Computed values

- Sb at the fcc Cu Σ5 (310)[001] symmetric tilt GB, solute replacing Cu at 1.1 Å from the GB plane, coverage of 1 atom per 0.81 nm²: r2SCAN meta-GGA (remark: this method missed its lab check) dopant or impurity segregation energy, bulk Cu substitutional site as zero (negative if trapped) -0.61 eV